Simulation summary

ωB97M-V//ωB97X-D3(BJ) gives the gas-phase dissociation GaCl2(iPr-amd) → GaCl(iPr-amd) + Cl (iPr-amd: N,N'-diisopropylacetamidinato) (remark: not checked against measurements) a bond dissociation energy at 0 K of 4.56 eV.

PBE0-D3(BJ)//ωB97X-D3(BJ) gives the gas-phase dissociation Hf(SiH3)(NMe2)3 → Hf(SiH3)(NMe2)2 + NMe2 (remark: not checked against measurements) a bond dissociation energy at 0 K of 4.23 eV.

CCSD(T)//ωB97X-D3(BJ) predicts that the gas-phase dissociation SiCl2(NEt2) → SiCl2 + NEt2 (remark: not checked against measurements) has a bond dissociation energy at 0 K of 2.28 eV.

CCSD(T)//ωB97X-D3(BJ) gives the gas-phase dissociation AlMe2(CH2tBu) → AlMe(CH2tBu) + CH3 (remark: not checked against measurements) a bond dissociation energy at 0 K of 3.52 eV.

r2SCAN-D4//ωB97X-D3(BJ) predicts that the gas-phase dissociation CoCp(NMe3) → CoCp + NMe3 (remark: not checked against measurements) has a bond dissociation energy at 0 K of 1.58 eV.